Calculated properties

CH3CH2CHC on the (111) surface of rhodium by r2SCAN+rVV10//rev-vdW-DF2 (remark: the same calculation in rev-vdW-DF2 missed its lab check; the slab's lower magnetic state isn't used) -> ΔE_f [CH4(g)/H2(g) reference] 2.71 eV
gas-phase DI channel e⁻ + SnH(SiH3) → 2e⁻ + Sn(SiH3)⁺ + H by PBE0-D3(BJ)//ωB97X-D3(BJ) (remark: not checked against measurements) -> reaction threshold energy from thermochemistry at 0 K 9.63 eV
Pt(CH2CHCH2)2 + SiH2Cl2 → Pt(CH2CHCH2)Cl + SiH2ClCH2CHCH2 (gas-phase ligand exchange) by PBE0-D3(BJ)//ωB97X-D3(BJ) (remark: not checked against measurements) -> enthalpy change from reactants to products at 298 K 65.2 kJ/mol
the reaction Mo(CH3NCH2)(N(CH3)2)3* → Mo(N(CH3)2)3* + CH3NCH2* on Si-terminated Mo3Si(110) by harmonic transition-state theory on rev-vdW-DF2 (remark: this method missed its lab check on barriers) -> lg(k_fwd/s⁻¹) at 200 °C 9.9, lg(k_fwd/s⁻¹) at 300 °C 10.5, lg(k_fwd/s⁻¹) at 400 °C 10.9, log10 k_b (s⁻¹ per site, unit coverages) at 300 °C 2.8
reaction Ti(CH3CH(CH3)O)* → Ti* + CH3CH(CH3)O* on Si-terminated C49-TiSi2(021) (axes a < c < b) by rev-vdW-DF2 (remark: this method puts whole depositions too far uphill) -> reaction energy relative to isolated adsorbed species, without coadsorbate interactions 0.45 eV
Mo (Im-3m), [01-1]-oriented step edge, as found on vicinal surfaces inclined toward (111), on the (211) face, unreconstructed, one layer high, from the vicinal (855) surface with terraces 11.7 Å wide by DFT (PBEsol) (remark: the same calculation in r2SCAN+rVV10 missed its lab check; depends on the convention for the terraces' area, here their perpendicular projection) -> formation energy per step-edge period 344 meV, E_step per unit length 77.8 meV/Å
4H-SiC (P63mc), Rh_C center, 4H polytype, quasi-cubic (k) C site, charge +1, no free-carrier scattering, 1e20 defects/cm³ by HSE06 (partly with r2SCAN force constants) + T-matrix and Boltzmann transport (remark: the same calculation in r2SCAN missed its lab check on dopants that give free carriers; from a small supercell, whose images affect the defect strongly) -> mean rate of pure mass-difference scattering of phonons by defects at 2 THz 0.94 ns⁻¹, mean rate of pure mass-difference scattering of phonons by defects at 3 THz 6.9 ns⁻¹, mean rate of pure mass-difference scattering of phonons by defects at 4 THz 42 ns⁻¹, mean rate of pure mass-difference scattering of phonons by defects at 6 THz 370 ns⁻¹, mean rate of pure mass-difference scattering of phonons by defects at 8 THz 88 ns⁻¹, mean rate of pure mass-difference scattering of phonons by defects at 12 THz 73 ns⁻¹
(Lu + F)-doped rutile TiO2 (8-f.u. cell, 1 Ti replaced with Lu, 1 O replaced with F), lowest arrangement found, stress-free, space group Imm2, the ideal rutile cell's axes a ≤ b by DFT-LDA (remark: the same calculation in r2SCAN+rVV10 missed its lab check; undoped rutile TiO2 comes out much too soft) -> polar soft-mode frequency ω_SM along a 79 cm⁻¹, soft TO mode frequency for E ∥ b 79 cm⁻¹, soft-mode frequency along the c axis 180 cm⁻¹, relative contribution of the soft mode to the lattice dielectric constant along a 0.13, fraction of the b-axis ionic permittivity due to the soft mode 0.13, soft-mode fraction of the ionic dielectric constant along c 0.45
amorphous Si2N2O with surface coverages of 1.7 nm⁻² for NH2, 3.4 nm⁻² for OH and 3.4 nm⁻² for NH, reaction PH2(tBu) → C4H10P* + H* (by P-H scission, with the H going to the surface's N or O, opening one of the surface's Si-N bonds; PH2(tBu) = (tert-butyl)phosphine), 1.18 nm² cell by r2SCAN+rVV10 (remark: this method missed its lab check on barriers; its edge-sharing tetrahedra may be unusually reactive; one patch of a glass that a learned potential made; the slab has a lower form) -> activation barrier relative to the adsorbed state 1.75 eV, apparent activation energy relative to the separated reactants 1.21 eV
the gas-phase dissociative ionization e⁻ + InF3(py) → InF2(py)⁺ + F + 2 e⁻, py: pyridine by PBE0-D3(BJ)//ωB97X-D3(BJ) (remark: not checked against measurements) -> reaction threshold energy from thermochemistry at 0 K 11.52 eV
amorphous In-Ga-Zn-O (In:Ga:Zn = 1:3:6), O atom (bonded to 1 In, 1 Ga and 2 Zn; 3.37 Å from the defect) at an O vacancy (charge +2; the missing O was bonded to 1 Ga and 3 Zn; nearest metals Zn at 2.1 Å, Ga at 2.3 Å, Zn at 2.5 Å, Zn at 2.6 Å and Zn at 3.1 Å) by LAK on r2SCAN geometries (remark: such values missed their lab check; a learned potential made the glass; includes a lasting rearrangement of the glass) -> ¹⁷O NMR quadrupolar coupling parameter C_Q -2.69 MHz
α-cristobalite SiO2(101) surface with 4.9 single silanol groups per nm², C atom (in C7H12HfNO2; bonded to H, 2 C and Hf; one of 5 alike) of the adsorbed product of the step O-Hf(C5H5)(NMe2)2* + H2O2 → O-Hf(C5H5)(NMe2)(OOH)* + HNMe2 (earlier: HfCp(NMe2)3 binds at O-H and loses NMe2 as HNMe2), coverage 0.61 per nm² by r2SCAN ΔSCF on r2SCAN+rVV10 geometries (remark: not checked against measurements; the product may have lower forms) -> C 1s BE shift from gas-phase CpHf(NMe2)3 (reference atom: C bonded to H, 2 C and Hf) 0.07 eV, initial-state part of the C 1s shift (relative to C bonded to H, 2 C and Hf in gaseous HfCp(NMe2)3) 0.57 eV, final-state (screening) part of the C 1s shift (relative to C bonded to H, 2 C and Hf in gaseous HfCp(NMe2)3) -0.50 eV
gas-phase dissociation iPrCp → C5H4 (SMILES [C]1C=CC=C1) + iPr, parent molecule: isopropylcyclopentadienyl radical by r2SCAN-D4//ωB97X-D3(BJ) (remark: not checked against measurements) -> BDE at 0 K 3.99 eV
(001)-oriented polar orthorhombic Hf0.5Zr0.5O2 (space group Pca2_1) between short-circuited (110)-oriented molybdenum electrodes, 8 cation planes thick, ordered alloy, bcc Mo strained to fit the film, single domain, polarization counted from cubic fluorite, with Si in place of all the outermost cations at its top interface by LDA on r2SCAN+rVV10 geometries (remark: not checked against measurements; an interface reacted) -> change in mean electron barrier of both interfaces on polarization reversal (P_up − P_down) -0.29 eV, energy asymmetry between the polar states, E(P_up) − E(P_down) 0.13 J m⁻²
alpha-Al2O3 (R-3c), V_Al-Si_Al associate, charge 0, spin 1, about C1 symmetry, nucleus: O with 4 Al at 1.85 to 2.08 Å, 2.3 Å from the atom with the most spin, mean of 2 alike by HSE06 hybrid DFT -> ¹⁷O principal hyperfine coupling constant (smallest in magnitude) -4.43 MHz, ¹⁷O A-tensor eigenvalue of intermediate magnitude -4.53 MHz, principal component of A(¹⁷O) with the largest absolute value -39.1 MHz, core-polarisation term of the isotropic ¹⁷O HFCC 9.42 MHz
polar Pca2₁ Hf0.5Zr0.5O2 containing Lu on 6.25% of cation sites together with compensating O-site vacancies on 1.56% of O sites, (111) film at +2% biaxial strain, one quasi-random Hf15Zr15Lu2O63 cell by r2SCAN+rVV10 -> Bader charge of Lu (average) 2.21 e, Bader charge of Hf (average) 2.73 e, Bader charge of Zr (average) 2.69 e, Bader charge of O (average) -1.36 e